surface decomposition of MoOCl* to MoCl* + O* on the Si termination of Mo3Si(110) was studied in harmonic transition-state theory on r²SCAN+rVV10//rev-vdW-DF2 (remark: the same calculation in rev-vdW-DF2 missed its lab check on barriers; no saddle was found on the path), where its base-10 logarithm of the forward reaction rate constant in s⁻¹ at 200 °C equals 3.1, its base-10 logarithm of the forward reaction rate constant in s⁻¹ at 300 °C equals 5.0, its base-10 logarithm of the forward reaction rate constant in s⁻¹ at 400 °C equals 6.3 and its log10 of the reverse rate constant in s⁻¹ at 300 °C, per site at unit coverages equals 8.4. Within r²SCAN on r²SCAN+rVV10 geometries, a free-standing (001) film of 6 cation layers cut from polar orthorhombic (Pca21) ZrO2 (polar axis c, with 4 H2O taken up on each face and 1 × (H⁺ taken off on the positive face and H⁺ added on the negative face) per 27 Å² cell) (remark: not checked against measurements; some molecules are loosely bound and turn easily; sensitive to the arrangement of H) is found to have a vacuum level of the positively polarized surface relative to the negatively polarized surface of -0.23 eV.